Crystal & Case & Functional & Remark & E$_{IS}$ − E(site⁰) − E(HF, gas) [eV] & Energy of the transition state with respect to the neutral site plus free HF [eV] \\
\hline
an O vacancy near the interface of amorphous La2O3 on amorphous SiO2 & 1.2 Å into the amorphous SiO2 from interface 1, total charge 0, reaction: Si-Si + HF → Si-F + H-Si & RPBE & one path at one site in one model; may include a change elsewhere in the stack; not checked against measurements & -0.09 & 1.33 \\